DFT results

With GGA-PBEsol, we obtain for Ti5Mn3In [Imm2] (remark: doubtful: the cell and its end members may not have kept one structure) a mixing energy relative to Ti8In and Mn8In in the I4/mmm structure of -179.4 meV/atom.